DFT results

Ge₂O₈TiZr (space group I-4, No. 82), under biaxial strain of +2.4% in the (001) plane by TM → hole mass (harmonic mean over directions) 0.985 m_e
C₁₀H₁₀Fe (space group P2₁/c, No. 14), at 3 GPa by rVV10 (remark: doubtful) → hole mass (harmonic mean over directions) 8.119 m_e